DFT results

Q: What does HISS give for N on C's site with added H near the interface of SiO2 on 4H-SiC(11-20) (4H-SiC side, 2.4 Å from interface no. 1) (remark: one site in one model; the passivant doesn't stay bonded at the defect; its depth differs with its charge; the same calculation in HSE06 missed its lab check)?
A: The thermodynamic transition level ε(+2/0) relative to the 4H-SiC valence band maximum is 0.64 eV.